- the reaction Ru(CF3C(O)CC(CF3)O)(hfac)* → Ru(hfac)* + CF3C(O)CC(CF3)O* on Ru(0001), hfac: hexafluoroacetylacetonate: harmonic transition-state theory on r²SCAN+rVV10//rev-vdW-DF2 (remark: the same calculation in rev-vdW-DF2 missed its lab check on barriers; the barrier may be too low, as DFT didn't follow the whole path; DFT didn't follow the whole path) log10 of the rate constant of the forward reaction in s⁻¹ at 200 °C 2.6, log10 of the rate constant of the forward reaction in s⁻¹ at 300 °C 4.6, log10 of the rate constant of the forward reaction in s⁻¹ at 400 °C 6.0, log10 kb (s⁻¹ per site, unit coverages) at 300 °C 5.4
- CH3CHCH2* → CH3CHCH* + H* on Mo(321): harmonic transition-state theory on optB88-vdW//rev-vdW-DF2 (remark: the same calculation in rev-vdW-DF2 missed its lab check on barriers) log10 of the rate constant of the forward reaction in s⁻¹ at 200 °C 6.5, log10 of the rate constant of the forward reaction in s⁻¹ at 300 °C 7.7, log10 of the rate constant of the forward reaction in s⁻¹ at 400 °C 8.5, log10 kb (s⁻¹ per site, unit coverages) at 300 °C 3.7, log10 of the probability of reaction per surface impingement from the gas at 300 °C 0.0